First-principles data

Task: estimate the r2SCAN+SOC result for tetragonal Ba2IrO4 [No. 139] ((001) in-plane biaxial strain of +2%, no out-of-plane cell relaxation).
Answer: electronic DOS in a window of about ±0.2 eV centered on the Fermi energy 0.480 states/eV per atom, strain energy 11.72 meV/atom and avg. in-plane stress (+ = tension) 5.675 GPa